Computed values

amorphous InGaZnO$_4$ after uptake of one water molecule (molecular, or dissociative to give two OH), at a site beside a void where it rests at charge 0 as two hydroxyls, with O bonded to Ga at 1.83 Å, Zn at 1.92 Å, and O bonded to Ga at 1.91 Å, In at 2.11 Å by HISS (remark: a learned potential made the glass; not checked against measurements, and a related check on crystals missed; one site in one model; includes a lasting rearrangement of the glass) -> E(2 OH) − E(intact molecule) -0.83 eV
one added water molecule (whole or as two hydroxyls) in amorphous In-Zn oxide (In:Zn = 1:1), at a site beside a void where it rests at charge 0 as two hydroxyls, with O bonded to Zn at 1.91 Å, Zn at 2.03 Å, In at 2.34 Å, and O bonded to Zn at 1.97 Å, In at 2.23 Å, Zn at 2.29 Å by DD-PBE0 (remark: a learned potential made the glass; not checked against measurements, and a related check on crystals missed; one site in one model) -> E(2 OH) − E(intact molecule) -0.54 eV